compound	system	method	remark	⁹¹Zr nuclear quadrupole coupling constant (NQCC) [MHz]
m-ZrO$_2$	Co dopant on a Zr site (Co$_\text{Zr}$), charge -2, spin 3/2, about C1 symmetry, nucleus: Zr with 7 O at 1.97 to 2.34 Å, 3.85 Å from the atom with the most spin	r2SCAN on HSE06 geometries	not checked against measurements	-23.0